With PBEsol, we obtain for a neutral Cu monovacancy in delafossite CuScO<sub>2</sub> (space group R-3m, No. 166) (28-atom supercell) a mean outward shift of the defect site's first shell of neighbours of 0.031 Å and a largest shift of a host atom of 0.145 Å.
With PBE, we obtain for a neutral Mg monovacancy in Hf<sub>2</sub>ZnMgO<sub>6</sub> (space group R3, No. 146) (40-atom supercell) a mean outward shift of the defect site's first shell of neighbours of 0.234 Å and a largest shift of a host atom of 0.321 Å.
Calculations on neutral Al on the Ga site (site 1 of 3) in Al<sub>2</sub>Ga<sub>3</sub>InN<sub>6</sub> (space group Cm, No. 8) (24-atom supercell) with PBE yield a mean outward shift of the defect site's first shell of neighbours of -0.053 Å and a largest shift of a host atom of 0.058 Å.
Calculations on a neutral Ag monovacancy in AlAgLi<sub>2</sub>N<sub>2</sub> (space group Pmn2<sub>1</sub>, No. 31) (24-atom supercell) with PBE yield a mean outward shift of the defect site's first shell of neighbours of -0.230 Å and a largest shift of a host atom of 1.987 Å.
Calculations on neutral Re on the Ti site (next to 12 Re and 4 Ti) in chi-phase Ti<sub>5</sub>Re<sub>24</sub> (29-atom supercell) with PBEsol yield a mean outward shift of the defect site's first shell of neighbours of -0.012 Å and a largest shift of a host atom of 0.072 Å.
With PBE, we obtain for a neutral Ge vacancy (site 1 of 2) in R8 Ge (space group R-3) (under +1% of biaxial strain in the (0001) plane, 32-atom cell) a mean outward shift of the defect site's first shell of neighbours of 0.004 Å and a largest shift of a host atom of 0.707 Å.
Calculations on a neutral O vacancy in RbKSn2O3 (space group R-3m) (under +1% of biaxial strain in the (0001) plane (on the ordered crystal's own axes), 28-atom cell) with PBEsol yield a mean outward shift of the defect site's first shell of neighbours of -0.212 Å and a largest shift of a host atom of 0.213 Å.
With PBE, we obtain for a neutral In monovacancy (site 3 of 3) in InScN<sub>2</sub> (space group Amm2, No. 38) (24-atom supercell) a mean outward shift of the defect site's first shell of neighbours of 0.115 Å and a largest shift of a host atom of 0.132 Å.
With PBEsol, we obtain for a neutral N vacancy (next to 2 Al and 4 Sc) in ScAlN2 (space group P4/mmm) (32-atom cell) a mean outward shift of the defect site's first shell of neighbours of 0.054 Å and a largest shift of a host atom of 0.112 Å.
With PBE+D3(BJ), we obtain for a neutral S monovacancy (site 2 of 3) in W<sub>2</sub>S<sub>3</sub>Se (space group Pmn2<sub>1</sub>, No. 31) (24-atom supercell) a mean outward shift of the defect site's first shell of neighbours of -0.042 Å and a largest shift of a host atom of 0.064 Å.
With r2SCAN, we obtain for a neutral Sc-on-Ca antisite in CaScPt4 (space group F-43m) (24-atom cell) a mean outward shift of the defect site's first shell of neighbours of -0.026 Å and a largest shift of a host atom of 0.342 Å.
Calculations on a neutral O monovacancy in Y<sub>2</sub>O<sub>3</sub> (yttrium(III) oxide) (space group P6/mmm, No. 191) (30-atom supercell) with PBEsol yield a mean outward shift of the defect site's first shell of neighbours of 0.077 Å and a largest shift of a host atom of 0.079 Å.
With PBE, we obtain for a neutral Si vacancy (site 2 of 4) in Si (silicon) (space group C2/m, No. 12) (48-atom supercell) a mean outward shift of the defect site's first shell of neighbours of -0.020 Å and a largest shift of a host atom of 0.277 Å.
Calculations on a neutral N monovacancy in Ge<sub>3</sub>N<sub>4</sub> (germanium(IV) nitride) (space group I-43d, No. 220) (28-atom supercell) with PBE yield a mean outward shift of the defect site's first shell of neighbours of -0.089 Å and a largest shift of a host atom of 0.135 Å.
With PBEsol, we obtain for a neutral Hf vacancy in HfTa4C5 (space group R-3m) (40-atom cell) a mean outward shift of the defect site's first shell of neighbours of 0.049 Å and a largest shift of a host atom of 0.082 Å.
With r2SCAN, we obtain for neutral Si on the C site (next to 4 V) in VSiC<sub>2</sub> (space group P3m1, No. 156) (32-atom supercell) a mean outward shift of the defect site's first shell of neighbours of 0.334 Å and a largest shift of a host atom of 0.702 Å.
Calculations on a neutral Ru vacancy (site 3 of 4) in TaNb2Ru9 (space group P4/mmm) (24-atom cell) with PBE yield a mean outward shift of the defect site's first shell of neighbours of -0.041 Å and a largest shift of a host atom of 0.084 Å.
Calculations on a neutral O monovacancy (site 1 of 6) in Zn<sub>5</sub>CdO<sub>6</sub> (space group P3m1, No. 156) (36-atom supercell) with PBE yield a mean outward shift of the defect site's first shell of neighbours of -0.166 Å and a largest shift of a host atom of 0.453 Å.
Calculations on a neutral O vacancy (next to 2 Mn and 1 Zn) in Zn2Mn3O8 (space group P63mc) (26-atom cell) with PBEsol yield a mean outward shift of the defect site's first shell of neighbours of 0.162 Å and a largest shift of a host atom of 0.253 Å.
With PBEsol, we obtain for a neutral Al monovacancy in Al<sub>3</sub>In<sub>2</sub>ScN<sub>6</sub> (space group P31m, No. 157) (36-atom supercell) a mean outward shift of the defect site's first shell of neighbours of 0.318 Å and a largest shift of a host atom of 0.409 Å.
With PBE, we obtain for a neutral Ge monovacancy in rutile germanium oxide (space group P4<sub>2</sub>/mnm, No. 136) (24-atom supercell) a mean outward shift of the defect site's first shell of neighbours of 0.077 Å and a largest shift of a host atom of 0.098 Å.
With PBEsol, we obtain for a neutral Sn monovacancy in SnMgSb<sub>2</sub> (space group R3m, No. 160) (28-atom supercell) a mean outward shift of the defect site's first shell of neighbours of -0.672 Å and a largest shift of a host atom of 2.428 Å.
Calculations on a neutral Ga monovacancy in Ga<sub>4</sub>RuLi (space group P4/mmm, No. 123) (24-atom supercell) with PBE yield a mean outward shift of the defect site's first shell of neighbours of -0.200 Å and a largest shift of a host atom of 1.302 Å.
With PBEsol, we obtain for a neutral Cu monovacancy (site 1 of 4) in AlCu<sub>6</sub>Ti (space group Pmm2, No. 25) (32-atom supercell) a mean outward shift of the defect site's first shell of neighbours of -0.026 Å and a largest shift of a host atom of 0.119 Å.
Calculations on neutral Ir on the Si site (5-fold site) in IrLaSi<sub>3</sub> (space group I4mm, No. 107) (25-atom supercell) with r2SCAN yield a mean outward shift of the defect site's first shell of neighbours of -0.008 Å and a largest shift of a host atom of 0.044 Å.
Calculations on a neutral Al monovacancy (site 1 of 6) in Al<sub>6</sub>N<sub>5</sub>P (space group P3m1, No. 156) (36-atom supercell) with PBEsol yield a mean outward shift of the defect site's first shell of neighbours of 0.390 Å and a largest shift of a host atom of 0.550 Å.
Calculations on a neutral Ni-on-Co antisite in CoNi (space group R-3m) (32-atom cell) with r2SCAN yield a mean outward shift of the defect site's first shell of neighbours of 0.001 Å and a largest shift of a host atom of 0.006 Å.
With PBE+D3(BJ), we obtain for neutral Se on the Te site in Hf<sub>2</sub>Se<sub>3</sub>Te (space group P3m1, No. 156) (24-atom supercell) a mean outward shift of the defect site's first shell of neighbours of -0.041 Å and a largest shift of a host atom of 0.041 Å.
With r2SCAN, we obtain for a neutral Al vacancy (site 2 of 3) in LuAl3O6 (space group R3) (40-atom cell) a mean outward shift of the defect site's first shell of neighbours of 0.200 Å and a largest shift of a host atom of 0.303 Å.
With r2SCAN, we obtain for a neutral Sc monovacancy (site 1 of 2) in SnAu<sub>2</sub>Sc<sub>2</sub>Ge (space group P-4m2, No. 115) (24-atom supercell) a mean outward shift of the defect site's first shell of neighbours of -0.001 Å and a largest shift of a host atom of 0.106 Å.
With PBEsol, we obtain for a neutral Mg vacancy in Cs2Mg2Br3I3 (space group P-6m2) (30-atom cell) a mean outward shift of the defect site's first shell of neighbours of 0.089 Å and a largest shift of a host atom of 0.470 Å.
With PBEsol, we obtain for a neutral Sb monovacancy in Co<sub>2</sub>Sb (space group P4/nmm, No. 129) (24-atom supercell) a mean outward shift of the defect site's first shell of neighbours of -0.080 Å and a largest shift of a host atom of 0.159 Å.